Simulation summary

| formula | case | theory | remark | result |
|---|---|---|---|---|
| amorphous gallium-zinc oxide (5:1 Ga:Zn) | O atom (bonded to 2 Ga and 1 Zn; 3.67 Å from the defect) at an O vacancy (charge +2; the missing O was bonded to 4 Ga; nearest metals Ga at 1.9 Å, Ga at 2.1 Å, Ga at 2.2 Å, Ga at 2.4 Å and Ga at 3.6 Å) | r²SCAN | not checked against measurements; a learned potential made the glass; without the cell's charged background, about 0.2 eV higher per unit of positive charge; with the core hole its sign may differ | initial-state O 1s binding energy relative to the average for oxygen in the defect-free film 0.49 eV; initial-state ΔBE(O 1s) vs. the same atom without the defect 0.10 eV |
| gas-phase reaction Se(NEtMe)2 → Se(NEtMe) + NEtMe | - | PBE0-D3(BJ) | not checked against measurements | bond dissociation enthalpy (BDE) at 298 K 165.5 kJ mol⁻¹; ΔS<sub>rxn</sub> at 298 K and 1 bar 209 J/(mol K) |
| gas-phase dissociative electron attachment e⁻ + V(OiPr) → V⁻ + OiPr | - | ωB97M-V//ωB97X-D3(BJ) | not checked against measurements | reaction threshold energy from thermochemistry at 0 K 3.32 eV |
| OH-covered Cu<sub>2</sub>O(100) (5.6 bridging OH per nm²), a model for native Cu oxide | MoCl5 adsorbed, A = 1.43 nm² per cell | transition-state theory on optB88-vdW//r²SCAN+rVV10 | not checked against measurements; an electron probably moves on adsorption; includes a rearrangement of the surface | k<sub>B</sub> T² d ln k<sub>des</sub>/dT for molecular desorption at 250 °C 2.00 eV; log10 of the rate constant for non-dissociative desorption in s⁻¹ at 150 °C -6.3; log10 of the rate constant for non-dissociative desorption in s⁻¹ at 250 °C -1.7; log10 of the rate constant for non-dissociative desorption in s⁻¹ at 350 °C 1.3; log10 of the rate constant for non-dissociative desorption in s⁻¹ at 450 °C 3.5 |
| (Ca, V)-codoped w-AlN with Ca on 33.3% and V on 16.7% of cation sites | relaxed lattice parameters and positions (zero stress), one Al<sub>24</sub>Ca<sub>16</sub>V<sub>8</sub>N<sub>48</sub> SQS, no configurational averaging | HSE | the same calculation in r2SCAN+rVV10 missed its lab check | electromechanical coupling coefficient k_t² 4.0 % |
| amorphous mixed oxide of indium, gallium and zinc in the atomic proportions 1:2:1 | O atom (neighbours Ga at 1.88 Å (which has 4 O), Ga at 1.92 Å (5 O), Ga at 1.93 Å (4 O), Zn at 2.30 Å (5 O); 2.41 Å from the defect) at interstitial H (charge -1; as H on metal; nearest metals Ga at 1.7 Å, Zn at 1.7 Å, Ga at 2.5 Å, Zn at 2.7 Å and Ga at 3.0 Å) | LAK on r²SCAN geometries | such values missed their lab check; a learned potential made the glass; usually not the lowest form at this charge; includes a lasting rearrangement of the glass | NQCC C_Q for ¹⁷O 3.98 MHz; asymmetry parameter of the nuclear quadrupole interaction 0.32 |
| reaction of the OH⁻ anion with Si(OH)<sub>2</sub>F–OSiH<sub>3</sub> (model compound for SiO<sub>2</sub>) that cleaves the Si–O linkage in water | no further explicit waters, etchant at 1 mol/L, associative path | ωB97M-V/SMD//B3LYP-D4 | this method missed its lab check; the change with temperature is unreliable; with so few waters the separated reactants lie too high, so the etchant seems too reactive | Δ‡G at 80 °C (greatest increase from the reactants or any preceding local minimum) 54.3 kJ mol⁻¹; log10 of the reaction rate per bond in 1/s from the Eyring equation at 80 °C with 1 M etchant 4.8 |
| the reaction SiH2Cl2* → SiH2Cl* + Cl* on Si-terminated NbSi2(10-12) precovered with 5.2 I per nm² | 1.53 nm² cell | harmonic transition-state theory on RPBE//rev-vdW-DF2 | the surface itself rearranges; the reactant is unbound in this method, so this means little | log10 of the rate constant of the forward reaction in s⁻¹ at 200 °C -4.2; log10 of the rate constant of the forward reaction in s⁻¹ at 300 °C -1.4; log10 of the rate constant of the forward reaction in s⁻¹ at 400 °C 0.5 |
| bcc Mo(110) with one adsorbed C atom per cell | 112 Å² surface cell | PBEsol + Boltzmann transport | the same calculation in r2SCAN missed its lab check | diffuse scattering fraction 1 - p (0 for specular scattering) 0.388; excess resistivity × film thickness per surface, thick-film limit, mean over current directions 3.98 μΩ cm nm; (ρ − ρ<sub>bulk</sub>)·d per surface of a thick film, current parallel to [001] 4.81 μΩ cm nm; (ρ − ρ<sub>bulk</sub>)·d per surface of a thick film, current parallel to [1-10] 3.14 μΩ cm nm; σ<sub>d</sub> (diffuse scattering, per defect) 31.4 Å²; increase in ρt over the clean surface, normalized to 1 defect per nm² 3.22 μΩ cm nm |
| gaseous SbF2⁺ | singlet, cation of: antimony difluoride | ωB97X-D3(BJ) | - | harmonic frequency ω_1 (of 3 modes, lowest first) 231 1/cm; harmonic frequency ω_2 (of 3 modes, lowest first) 738 1/cm; harmonic frequency ω_3 (of 3 modes, lowest first) 752 1/cm |
| gas-phase dissociative electron attachment e⁻ + SiMeI → SiMe + I⁻ | - | CCSD(T)//ωB97X-D3(BJ) | not checked against measurements | reaction threshold energy from thermochemistry at 0 K 0.07 eV |
| Si0.5Ge0.5(100)-(2×1), with one Cl on each dimer atom | one impact of a neutral 25 eV Ar atom, incident along the normal, aimed at a point 0.1 Å from the middle of the widest gap between the top atoms, on a line that passes 1.85 Å from Ge 1.2 Å below the top and 0.23 Å from Ge 2.5 Å below the top, slab at 0 K, at the moment of the greatest force on the projectile | r²SCAN | not checked against measurements; one trajectory, not a mean | PE vs. resting slab + distant projectile 17.70 eV |